DFT results

Si_db + O (site back-bonded to three Si) near the interface of an Al<sub>2</sub>O<sub>3</sub> film on a Si(001) substrate, 0.9 Å into the Si from interface 1, the upper (001) face of Si against Al2O3
functional: r2SCAN
remark: one site in one model; the site was built around H, so may be tight; a lower structure may be missing; the passivant also bonds to other atoms; not checked against measurements
ΔE<sub>rxn</sub> for passivation (ref. molecular O<sub>2</sub>, E<sub>F</sub> at Si midgap, neg. = exothermic): -3.84 eV
passivation reaction energy (negative if exothermic) from H<sub>2</sub>O, releasing H<sub>2</sub>, Fermi level at mid-gap of Si: -1.35 eV

Ge dangling bond (backed by three O) with added O near the interface of GeO2 on Ge(001), 3.6 Å into the amorphous GeO2 from interface 2
functional: r2SCAN
remark: one site in one model; a nearby site is lower; a lower state of another sort isn't counted; the site was built around H, so may be tight; a lower structure may be missing; the passivant also bonds to other atoms; its rebonding leaves an atom further out short of a bond; not checked against measurements
ΔE<sub>rxn</sub> for passivation (ref. molecular O<sub>2</sub>, E<sub>F</sub> at Ge midgap, neg. = exothermic): -2.54 eV
passivation reaction energy (negative if exothermic) from H<sub>2</sub>O, releasing H<sub>2</sub>, Fermi level at mid-gap of Ge: -0.05 eV

V_N–O complex near the Si<sub>3</sub>N<sub>4</sub>/polar GaN interface, 1.4 Å into the GaN from interface 1, the Ga face, (0001), of GaN against Si3N4
functional: HISS
remark: one site in one model; not checked against measurements
reaction energy ΔE of passivation by atom exchange with O<sub>2</sub> molecules, for a Fermi level in the middle of the GaN band gap (ΔE < 0 if exothermic): -5.55 eV
passivation reaction energy (negative if exothermic) from H2O, releasing H2 (Fermi level at mid-gap of GaN): -2.79 eV